DFT results

Compound & System & Theory & Remark & Result \\
\hline
interstitial O in amorphous Ga-Zn oxide (Ga:Zn = 1:1) & at a site where it rests at charge 0 as a peroxide ion, with O bonded to Ga at 1.94 Å, Zn at 2.05 Å, Zn at 2.06 Å, and O bonded to Zn at 1.95 Å, Zn at 2.33 Å, Zn at 2.41 Å, Fermi level at the conduction band minimum, against ½O2 & HSE06 (relaxed in HSE06) & a learned potential made the glass; not checked against measurements, and a related check on crystals missed; one site in one model & formation energy at charge 0 1.07 eV; formation energy at charge -1 -0.02 eV; formation energy at charge -2 -1.57 eV \\
wurtzite AlN & germanium incorporated on the aluminum sublattice, charge 0, spin 1/2, about Cs symmetry, nucleus: Al with 4 N at 1.86 to 1.89 Å, 3.2 Å from the atom with the most spin & PBEsol on HSE06 geometries & this charge is never the stable one & e²qQ/h of ²⁷Al 1.57 MHz; spin-up minus spin-down electron count in the atom's Voronoi cell 0.014 electrons \\